formula	system	functional	remark	result
an isolated pair of neutral Fe and Se atoms	lowest electronic state found, relative to the separate atoms	scalar-relativistic r²SCAN	not checked against measurements	interaction energy at a separation of 0.25 Å 9200.2 eV; interaction energy at a separation of 0.3 Å 6025.2 eV; interaction energy at a separation of 0.35 Å 4099.6 eV; interaction energy at a separation of 0.4 Å 2771.9 eV; interaction energy at a separation of 0.45 Å 1937.0 eV; interaction energy at a separation of 0.5 Å 1400.9 eV
iodine–cesium neutral-atom pair in isolation	pair energy minus the sum of the isolated-atom energies, lowest state found	scalar-relativistic PBE0	not checked against measurements	interaction energy at a separation of 0.8 Å 815.3 eV; interaction energy at a separation of 0.9 Å 528.7 eV; interaction energy at a separation of 1 Å 349.4 eV; interaction energy at a separation of 1.1 Å 238.1 eV; interaction energy at a separation of 1.2 Å 166.7 eV; interaction energy at a separation of 1.3 Å 118.8 eV
an isolated pair of neutral Pd and Sb atoms	lowest electronic state found, relative to the separate atoms	scalar-relativistic CCSD(T)	not checked against measurements	interaction energy at a separation of 0.9 Å 411.2 eV; interaction energy at a separation of 1 Å 265.2 eV; interaction energy at a separation of 1.1 Å 173.0 eV; interaction energy at a separation of 1.2 Å 111.3 eV; interaction energy at a separation of 1.3 Å 70.34 eV; interaction energy at a separation of 1.4 Å 44.17 eV
cadmium–osmium neutral-atom pair in isolation	pair energy minus the sum of the isolated-atom energies, lowest state found	scalar-relativistic Hartree-Fock	not checked against measurements; lacks spin-orbit coupling, which matters here	interaction energy at a separation of 1.1 Å 178.5 eV; interaction energy at a separation of 1.2 Å 118.2 eV; interaction energy at a separation of 1.3 Å 79.23 eV; interaction energy at a separation of 1.4 Å 53.96 eV; interaction energy at a separation of 1.5 Å 37.47 eV; interaction energy at a separation of 1.6 Å 25.93 eV
krypton–osmium neutral-atom pair in isolation	pair energy minus the sum of the isolated-atom energies, lowest state found	scalar-relativistic MP2	not checked against measurements; lacks spin-orbit coupling, which matters here	interaction energy at a separation of 1.1 Å 143.1 eV; interaction energy at a separation of 1.2 Å 91.54 eV; interaction energy at a separation of 1.3 Å 59.22 eV; interaction energy at a separation of 1.4 Å 38.62 eV; interaction energy at a separation of 1.5 Å 25.36 eV; interaction energy at a separation of 1.6 Å 16.78 eV
yttrium–osmium neutral-atom pair in isolation	pair energy minus the sum of the isolated-atom energies, lowest state found	scalar-relativistic PBE0	not checked against measurements	interaction energy at a separation of 0.8 Å 616.5 eV; interaction energy at a separation of 0.9 Å 370.2 eV; interaction energy at a separation of 1 Å 223.3 eV
beryllium–rhenium neutral-atom pair in isolation	pair energy minus the sum of the isolated-atom energies, lowest state found	scalar-relativistic Hartree-Fock	not checked against measurements; lacks spin-orbit coupling, which matters here	interaction energy at a separation of 0.7 Å 163.8 eV; interaction energy at a separation of 0.8 Å 100.2 eV; interaction energy at a separation of 0.9 Å 62.29 eV; interaction energy at a separation of 1 Å 39.60 eV; interaction energy at a separation of 1.1 Å 25.77 eV; interaction energy at a separation of 1.2 Å 17.20 eV
krypton–lutetium neutral-atom pair in isolation	pair energy minus the sum of the isolated-atom energies, lowest state found	scalar-relativistic LDA	not checked against measurements	interaction energy at a separation of 0.35 Å 8737.1 eV; interaction energy at a separation of 0.4 Å 5945.4 eV; interaction energy at a separation of 0.45 Å 4185.6 eV; interaction energy at a separation of 0.5 Å 3012.9 eV; interaction energy at a separation of 0.6 Å 1584.0 eV; interaction energy at a separation of 0.7 Å 882.0 eV
scandium–rhodium neutral-atom pair in isolation	pair energy minus the sum of the isolated-atom energies, lowest state found	scalar-relativistic ωB97M-V	not checked against measurements	interaction energy at a separation of 1.2 Å 35.50 eV; interaction energy at a separation of 1.3 Å 19.25 eV; interaction energy at a separation of 1.4 Å 9.189 eV; interaction energy at a separation of 1.5 Å 3.117 eV; interaction energy at a separation of 1.6 Å -0.430 eV; interaction energy at a separation of 1.8 Å -3.413 eV
yttrium–niobium neutral-atom pair in isolation	pair energy minus the sum of the isolated-atom energies, lowest state found	scalar-relativistic Hartree-Fock	not checked against measurements	interaction energy at a separation of 1.4 Å 36.74 eV; interaction energy at a separation of 1.5 Å 23.98 eV; interaction energy at a separation of 1.6 Å 15.65 eV; interaction energy at a separation of 1.8 Å 6.902 eV; interaction energy at a separation of 2 Å 3.262 eV; interaction energy at a separation of 2.2 Å 1.397 eV
zinc–gold neutral-atom pair in isolation	pair energy minus the sum of the isolated-atom energies, lowest state found	scalar-relativistic ωB97M-V	not checked against measurements	interaction energy at a separation of 1.4 Å 30.64 eV; interaction energy at a separation of 1.5 Å 19.10 eV; interaction energy at a separation of 1.6 Å 11.65 eV; interaction energy at a separation of 1.8 Å 3.747 eV; interaction energy at a separation of 2 Å 0.570 eV; interaction energy at a separation of 2.2 Å -0.572 eV
argon–indium neutral-atom pair in isolation	pair energy minus the sum of the isolated-atom energies, lowest state found	scalar-relativistic ωB97M-V	not checked against measurements	interaction energy at a separation of 3.25 Å 0.012 eV
molybdenum–lead neutral-atom pair in isolation	pair energy minus the sum of the isolated-atom energies, lowest state found	scalar-relativistic PBE0	not checked against measurements; lacks spin-orbit coupling, which matters here	interaction energy at a separation of 1.8 Å 10.46 eV; interaction energy at a separation of 2 Å 3.462 eV; interaction energy at a separation of 2.2 Å 0.508 eV; interaction energy at a separation of 2.4 Å -0.608 eV; interaction energy at a separation of 2.6 Å -1.197 eV
iron–palladium neutral-atom pair in isolation	pair energy minus the sum of the isolated-atom energies, lowest state found	scalar-relativistic ωB97M-V	not checked against measurements	interaction energy at a separation of 1.3 Å 29.15 eV; interaction energy at a separation of 1.4 Å 18.37 eV; interaction energy at a separation of 1.5 Å 11.07 eV; interaction energy at a separation of 1.6 Å 6.174 eV; interaction energy at a separation of 1.8 Å 1.066 eV; interaction energy at a separation of 2 Å -0.848 eV
sulfur–gallium neutral-atom pair in isolation	pair energy minus the sum of the isolated-atom energies, lowest state found	scalar-relativistic r²SCAN	not checked against measurements	interaction energy at a separation of 0.5 Å 971.3 eV; interaction energy at a separation of 0.6 Å 539.4 eV; interaction energy at a separation of 0.7 Å 301.5 eV; interaction energy at a separation of 0.8 Å 177.6 eV; interaction energy at a separation of 0.9 Å 110.1 eV; interaction energy at a separation of 1 Å 70.37 eV
an isolated pair of neutral Ge and Sr atoms	lowest electronic state found, relative to the separate atoms	scalar-relativistic LDA	not checked against measurements	interaction energy at a separation of 0.3 Å 7825.9 eV; interaction energy at a separation of 0.35 Å 5264.0 eV; interaction energy at a separation of 0.4 Å 3668.4 eV; interaction energy at a separation of 0.45 Å 2611.8 eV; interaction energy at a separation of 0.5 Å 1920.0 eV; interaction energy at a separation of 0.6 Å 1074.4 eV
cobalt–zinc neutral-atom pair in isolation	pair energy minus the sum of the isolated-atom energies, lowest state found	scalar-relativistic CCSD(T)	not checked against measurements; less sure, as one determinant describes the pair poorly	interaction energy at a separation of 1.3 Å 23.48 eV
helium–palladium neutral-atom pair in isolation	pair energy minus the sum of the isolated-atom energies, lowest state found	scalar-relativistic MP2	not checked against measurements	interaction energy at a separation of 0.7 Å 65.15 eV; interaction energy at a separation of 0.8 Å 38.92 eV; interaction energy at a separation of 0.9 Å 23.47 eV; interaction energy at a separation of 1 Å 14.05 eV; interaction energy at a separation of 1.1 Å 8.250 eV; interaction energy at a separation of 1.2 Å 4.717 eV
oxygen–ruthenium neutral-atom pair in isolation	pair energy minus the sum of the isolated-atom energies, lowest state found	scalar-relativistic PBE0	not checked against measurements	interaction energy at a separation of 0.45 Å 955.8 eV; interaction energy at a separation of 0.5 Å 708.2 eV; interaction energy at a separation of 0.6 Å 386.0 eV; interaction energy at a separation of 0.7 Å 207.1 eV; interaction energy at a separation of 0.8 Å 112.1 eV; interaction energy at a separation of 0.9 Å 60.96 eV
iron–tantalum neutral-atom pair in isolation	pair energy minus the sum of the isolated-atom energies, lowest state found	scalar-relativistic Hartree-Fock	not checked against measurements	interaction energy at a separation of 0.7 Å 679.5 eV; interaction energy at a separation of 0.8 Å 376.5 eV; interaction energy at a separation of 0.9 Å 215.7 eV
an isolated pair of neutral He and Mg atoms	lowest electronic state found, relative to the separate atoms	scalar-relativistic r²SCAN	not checked against measurements	interaction energy at a separation of 2 Å 0.719 eV; interaction energy at a separation of 2.2 Å 0.498 eV; interaction energy at a separation of 2.4 Å 0.341 eV; interaction energy at a separation of 2.6 Å 0.230 eV; interaction energy at a separation of 2.8 Å 0.152 eV; interaction energy at a separation of 3 Å 0.100 eV
oxygen–tin neutral-atom pair in isolation	pair energy minus the sum of the isolated-atom energies, lowest state found	scalar-relativistic ωB97M-V	not checked against measurements	interaction energy at a separation of 0.5 Å 819.3 eV; interaction energy at a separation of 0.6 Å 457.7 eV; interaction energy at a separation of 0.7 Å 267.9 eV; interaction energy at a separation of 0.8 Å 163.3 eV; interaction energy at a separation of 0.9 Å 102.5 eV; interaction energy at a separation of 1 Å 64.59 eV
yttrium–palladium neutral-atom pair in isolation	pair energy minus the sum of the isolated-atom energies, lowest state found	scalar-relativistic Hartree-Fock	not checked against measurements	interaction energy at a separation of 2.2 Å -0.363 eV
an isolated pair of neutral I and Re atoms	lowest electronic state found, relative to the separate atoms	scalar-relativistic CCSD(T)	not checked against measurements; lacks spin-orbit coupling, which matters here	interaction energy at a separation of 1.2 Å 138.5 eV; interaction energy at a separation of 1.3 Å 92.62 eV; interaction energy at a separation of 1.4 Å 61.20 eV; interaction energy at a separation of 1.5 Å 40.28 eV; interaction energy at a separation of 1.6 Å 26.42 eV; interaction energy at a separation of 1.8 Å 9.917 eV
hafnium–gold neutral-atom pair in isolation	pair energy minus the sum of the isolated-atom energies, lowest state found	scalar-relativistic CCSD(T)	not checked against measurements; lacks spin-orbit coupling, which matters here	interaction energy at a separation of 2 Å 0.089 eV; interaction energy at a separation of 2.2 Å -2.128 eV
vanadium–indium neutral-atom pair in isolation	pair energy minus the sum of the isolated-atom energies, lowest state found	scalar-relativistic LDA	not checked against measurements	interaction energy at a separation of 1.2 Å 64.76 eV; interaction energy at a separation of 1.3 Å 42.37 eV; interaction energy at a separation of 1.4 Å 27.62 eV; interaction energy at a separation of 1.5 Å 17.93 eV; interaction energy at a separation of 1.6 Å 11.51 eV; interaction energy at a separation of 1.8 Å 4.025 eV
aluminum–iridium neutral-atom pair in isolation	pair energy minus the sum of the isolated-atom energies, lowest state found	scalar-relativistic Hartree-Fock	not checked against measurements	interaction energy at a separation of 0.25 Å 9393.8 eV; interaction energy at a separation of 0.3 Å 5998.8 eV; interaction energy at a separation of 0.35 Å 4028.7 eV; interaction energy at a separation of 0.4 Å 2811.4 eV; interaction energy at a separation of 0.45 Å 2003.7 eV; interaction energy at a separation of 0.5 Å 1449.5 eV
an isolated pair of neutral Be and As atoms	lowest electronic state found, relative to the separate atoms	scalar-relativistic PBE0	not checked against measurements	interaction energy at a separation of 0.35 Å 773.6 eV; interaction energy at a separation of 0.4 Å 566.0 eV; interaction energy at a separation of 0.45 Å 418.3 eV; interaction energy at a separation of 0.5 Å 309.9 eV; interaction energy at a separation of 0.6 Å 174.4 eV; interaction energy at a separation of 0.7 Å 103.6 eV
technetium–indium neutral-atom pair in isolation	pair energy minus the sum of the isolated-atom energies, lowest state found	scalar-relativistic PBE0	not checked against measurements	interaction energy at a separation of 0.8 Å 586.9 eV; interaction energy at a separation of 0.9 Å 358.6 eV; interaction energy at a separation of 1 Å 228.7 eV; interaction energy at a separation of 1.1 Å 149.9 eV; interaction energy at a separation of 1.2 Å 99.18 eV; interaction energy at a separation of 1.3 Å 65.89 eV
manganese–cadmium neutral-atom pair in isolation	pair energy minus the sum of the isolated-atom energies, lowest state found	scalar-relativistic LDA	not checked against measurements	interaction energy at a separation of 0.3 Å 7730.5 eV; interaction energy at a separation of 0.35 Å 5197.8 eV; interaction energy at a separation of 0.4 Å 3621.2 eV; interaction energy at a separation of 0.45 Å 2606.0 eV; interaction energy at a separation of 0.5 Å 1924.4 eV; interaction energy at a separation of 0.6 Å 1034.9 eV
an isolated pair of neutral Sb and Ir atoms	lowest electronic state found, relative to the separate atoms	scalar-relativistic ωB97M-V	not checked against measurements; lacks spin-orbit coupling, which matters here	interaction energy at a separation of 1.8 Å 4.889 eV; interaction energy at a separation of 2 Å -0.610 eV; interaction energy at a separation of 2.2 Å -2.190 eV
barium–tantalum neutral-atom pair in isolation	pair energy minus the sum of the isolated-atom energies, lowest state found	scalar-relativistic Hartree-Fock	not checked against measurements; lacks spin-orbit coupling, which matters here	interaction energy at a separation of 1.2 Å 143.2 eV; interaction energy at a separation of 1.3 Å 97.23 eV; interaction energy at a separation of 1.4 Å 65.90 eV; interaction energy at a separation of 1.5 Å 45.11 eV; interaction energy at a separation of 1.6 Å 30.71 eV; interaction energy at a separation of 1.8 Å 14.14 eV